Simulation summary

Within HSE06 (relaxed in HSE06), interstitial O₂ in a-InGaZnO₄ (mean over sites beside voids) (remark: a learned potential made the glass; not checked against measurements, and a related check on crystals missed) is found to have a (0/-2) transition level below the conduction band of 0.63 eV and a (0/-1) acceptor level below the conduction band of 0.79 eV.